First-principles data

- Cs₃Rb₃MgCl₈ in R3̄m: hybrid DFT (HSE06) calculated band gap 5.66 eV
- RbHgF₅ in C2/m: DFT (r2SCAN) calculated band gap 0.07 eV
- Y₂CoNiSn₄ in Pm: DFT (r2SCAN) calculated band gap 0.00 eV
- CuAmF₆ in Fm3̄m: hybrid DFT (HSE06) calculated band gap 2.42 eV